Task: estimate the HSE12s+SOC result for a neutral Te-on-Se antisite (site 2 of 2) in a sheet of ReSeTe (36-atom cell) (remark: doubtful).
Answer: ionization potential 5.2 eV

Task: estimate the GGA-PBEsol result for boron incorporated on the carbon sublattice (next to 3 Ta and 3 V) in Ta3V2C5 (C2/m) (1 out of 15).
Answer: D(E) averaged from about 0.4 eV below to about 0.4 eV above E_F 0.391 states/eV per atom

Task: estimate the CHGNet 0.3.0 (machine-learned potential) result for the HfN(11-20) surface (P63/mmc) (6.3 Å thick film).
Answer: E_surf 1.1 J/m2

Q: What does r²SCAN give for Sn substituting for As (site 1 of 3) in In2Ga3As3Sb2 (Cm) (1 in 9)?
A: The lattice constant a is 14.23 Å, the b lattice parameter is 4.258 Å, the unit cell dimension c is 10.49 Å, the average distance from the impurity site to the 4 nearest atoms is 2.643 Å and the change in average atomic volume is 1.218 %.

Q: What does MGGAC give for Mn3Fe6Pt2Pd (Pmm2)?
A: The D(E) averaged from about 0.4 eV below to about 0.4 eV above E_F is 0.617 states/eV per atom, the DOS spin polarization near E_F is -55.08 % and the maximum spin magnetic moment on a single atom is 3.957 μ_B.

Task: estimate the GGA-PBEsol result for the Co2AgCu(100) surface (I4/mmm) (5.3 Å thick film).
Answer: total magnetic moment per atom 0.9 μB/atom

Q: What does optB88-vdW give for LiRuO3 (C2/m)?
A: The D(E) averaged from about 0.4 eV below to about 0.4 eV above E_F is 0.468 states/eV per atom.

Q: What does mBEEF give for the BaIrO3(10-10) surface (P63mc) (19.8 Å thick film)?
A: The calculated bandgap is 0.0 eV.
Measurements on bulk BaIrO3 (9R, C2/m) find an optical gap of 0.15 eV (single crystal, approximate, gap opening below the 180 K magnetic transition).

Q: What does LDA give for Cd3SSeTe (Pm)?
A: The calculated maximum gap around the Fermi energy is 0.249 eV and the calculated energy of the lowest unoccupied state relative to the highest occupied state is 0.249 eV.

Q: What does RS-DDH give for Pb substituting for Ga in Li2InGaS4 (I-4) (1 in 4)?
A: The calculated maximum gap around the Fermi energy is 1.196 eV and the calculated energy of the lowest unoccupied state relative to the highest occupied state is 0.000 eV.

Q: What does r²SCAN give for ordered WAl0.5In0.5O4 (P-3m1) (remark: doubtful)?
A: The reciprocal of the direction-averaged inverse hole effective mass is 2.516 m_e.

Task: estimate the r²SCAN+SOC result for the FrLuS2(11-20) surface (R-3m) (9.9 Å thick film).
Answer: ionization potential 4.0 eV

Q: What does BEEF-vdW give for a neutral titanium-site vacancy in a sheet of ZrTi2Sn2Se10 (supercell of 30 atoms) (remark: doubtful)?
A: The net spin magnetic moment per cell is 1.993 μ_B.

Q: What does MS1 give for rhodium incorporated on the titanium sublattice in ilmenite-type MgTiO3 (1 out of 8)?
A: The net spin magnetic moment per cell is 1 μ_B and the maximum spin magnetic moment on a single atom is 0.673 μ_B.

Q: What does r²SCAN give for IrMoO5 (Amm2)?
A: The lattice constant a is 3.749 Å, the b lattice parameter is 3.909 Å and the unit cell dimension c is 12.36 Å.

Q: What does HSE06@PBE give for ordered Ge0.5Si0.5O2 (Pc)?
A: The calculated direct band gap is 6.348 eV.

Task: estimate the HSE result for a neutral silicon-site vacancy (site 2 of 5) in SnSi11 (P31m) (supercell of 36 atoms).
Answer: calculated maximum gap around the Fermi energy 0.250 eV and calculated energy of the lowest unoccupied state relative to the highest occupied state 0.000 eV

Q: What does LDA give for a sheet of Ta5S8 (C2/m) (2 layers)?
A: The WF is 6.0 eV.

Q: What does SevenNet-0 (machine-learned potential) give for a neutral nickel antisite on the hafnium site in HfRuNiSi2 (I-4m2) (relative to the pure elements, supercell of 25 atoms)?
A: The defect formation enthalpy ΔH_f is 2.8 eV.

Task: estimate the HSE result for the (010) surface of α-OsP4 (P21/c) (14.0 Å film).
Answer: calculated bandgap 1.1 eV
Measurements on bulk OsP4 (r, CdP4 type, P21/c) find a band gap of 0.4 eV (powder, 300 to 500 K, thermal gap, twice the resistivity activation energy, resistivity vs temperature).

Task: estimate the LDA result for Sb substituting for Se in MgZn3Se4 (P-43m) (1 in 16) (remark: doubtful: it includes the strain energy of another functional's geometry).
Answer: substitution energy 2.8 eV

Q: What does GGA-PBEsol give for CrPd4 (I4/m) (remark: not the ground state)?
A: The C13 is 162.3 GPa, the C33 is 230.9 GPa, the C44 is 88.75 GPa, the maximum spin magnetic moment on a single atom is 2.891 μ_B, the VRH Poisson's ratio is 0.348 and the isotropic aggregate V_P is 4.936 km s⁻¹.

Task: estimate the r²SCAN+rVV10 result for a neutral cobalt-site vacancy in MnCo2Si (P4/mmm) (supercell of 32 atoms).
Answer: D(E) averaged from about 0.4 eV below to about 0.4 eV above E_F 0.386 states/eV per atom, net spin magnetic moment per cell 37.05 μ_B and maximum spin magnetic moment on a single atom 3.223 μ_B

Task: estimate the HSE result for RuP (C2/m).
Answer: D(E) averaged from about 0.4 eV below to about 0.4 eV above E_F 0.281 states/eV per atom

Q: What does HSEsol+SOC give for BaPtZn3 (I4mm)?
A: The D(E) averaged from about 0.2 eV below to about 0.2 eV above E_F is 0.419 states/eV per atom.

Q: What does PET-OMAD-S (machine-learned potential) give for gallium incorporated on the aluminum sublattice (site 1 of 3) in CuAl5 (P4/mmm) (1 out of 20)?
A: The substitution energy is 0.0 eV.

Q: What does mBEEF give for a 2D sheet of Na2HfI6 (R-3) (N = 2 layers)?
A: The electron affinity is 4.3 eV.

Q: What does r²SCAN+rVV10 give for a neutral oxygen interstitial in MgNiF5 (C2/c) (relative to the pure elements, supercell of 28 atoms) (remark: not the ground state; doubtful: it includes the strain energy of another functional's geometry)?
A: The defect formation enthalpy ΔH_f is 2.2 eV.

Task: estimate the optPBE-vdW result for Hf2RuSi2 (C2/m) (remark: doubtful: it includes the strain energy of another functional's geometry).
Answer: E_form -0.8 eV atom⁻¹

Task: estimate the HSE result for bismuth incorporated on the lead sublattice (site 2 of 5) in Pb5Sn2Se2Te5 (Cm) (1 out of 15).
Answer: calculated maximum gap around the Fermi energy 0.547 eV and calculated energy of the lowest unoccupied state relative to the highest occupied state 0.000 eV

Task: estimate the PET-OMAD-S (machine-learned potential) result for the LaPt2PdSi2(11-20) surface (P-3m1) (10.5 Å thick film).
Answer: E_surf 1.5 J/m2

Q: What does GAM give for AlB2 (P6/mmm)?
A: The D(E) averaged from about 0.4 eV below to about 0.4 eV above E_F is 0.126 states/eV per atom.